We ran r²SCAN on Cu4S3 in P-3m1 and found that its net magnetization is 0.00 μB/atom.
When TlNb8P4Se8 in P-6m2 is calculated with r2SCAN+rVV10, the net magnetization is 0.00 μB/atom.
We ran r2SCAN+U+rVV10 on NaFe(CO3)(SeO3) in R3 and found that its net magnetization is 0.00 μB/atom.
When TaWC in P4/nmm is calculated with r²SCAN, the net magnetization is 0.00 μB/atom.